Au2PtPd2Mn2 (C2/m, No. 12) / DFT (r2SCAN) / formation energy from the elements -0.41 eV/atom
TaKTeO6 (P-31c, No. 163) / DFT (r2SCAN) / formation energy from the elements -2.06 eV/atom
K2Pu3O6 (C2/m) / DFT (r2SCAN) / formation energy from the elements -2.92 eV/atom
UKO3Br (Cmcm, No. 63) / DFT (r2SCAN) / formation energy from the elements -2.84 eV/atom
AgNO3 (R3c, No. 161) / DFT (r2SCAN) / formation energy from the elements -0.30 eV/atom [lab value: AgNO3 (Pbca): formation enthalpy -124.4 kJ/mol (298 K)]
AgSr2Ba6 (P-6m2, No. 187) / DFT (r2SCAN) / formation energy from the elements -0.03 eV/atom
Ag2Y6C (P21/c, No. 14) / DFT (r2SCAN) / formation energy from the elements -0.29 eV/atom
Co3CaAs2 (C2/m, No. 12) / DFT (r2SCAN) / formation energy from the elements -0.42 eV/atom
Ca2Pt3GaSi4 (P-4m2) / DFT (r2SCAN) / formation energy from the elements -0.87 eV/atom
CdSr2BaBr8 (P2/m, No. 10) / r2SCAN+rVV10 / formation energy from the elements -2.03 eV/atom
Sn5Rh3Ho2 (Cmc21, No. 36) / DFT (r2SCAN) / formation energy from the elements -0.75 eV/atom
Sn2Zr5Ge2 (Cmce, No. 64) / DFT (r2SCAN) / formation energy from the elements -0.74 eV/atom
ZnAg4Y (C2/m, No. 12) / DFT (r2SCAN) / formation energy from the elements -0.14 eV/atom
C13H8BrI2NO (P-1, No. 2) / r2SCAN+rVV10 / formation energy from the elements 0.01 eV/atom
La5BaSe8 (I-4, No. 82) / r2SCAN+rVV10 / formation energy from the elements -2.35 eV/atom
Y2RuIn8 (P4/mmm) / DFT (r2SCAN) / formation energy from the elements -0.45 eV/atom
RhRuMnSb (F-43m, No. 216) / DFT (r2SCAN) / formation energy from the elements -0.37 eV/atom
VNpBaO6 (P312, No. 149) / DFT (r2SCAN) / formation energy from the elements -3.02 eV/atom
La2CuO4 (Cmce) / r2SCAN+U / formation energy from the elements -2.92 eV/atom
In6SrBa4 (P-6m2, No. 187) / DFT (r2SCAN) / formation energy from the elements -0.55 eV/atom
Ni12CrV3 (P4/mmm, No. 123) / DFT (r2SCAN) / formation energy from the elements -0.13 eV/atom
UTlO3 (Pm-3m, No. 221) / r2SCAN+U / formation energy from the elements -2.75 eV/atom
AmCuBr6 (C2/m, No. 12) / r2SCAN+U+rVV10 / formation energy from the elements -0.99 eV/atom
IrPSe (Pmn21, No. 31) / DFT (r2SCAN) / formation energy from the elements -0.71 eV/atom